Simulation summary

[SevenNet-l3i5 (machine-learned potential)] Sn2GeSi (P-4m2), +3.6% biaxial strain in the (001) plane: volume per atom = 29 A^3/atom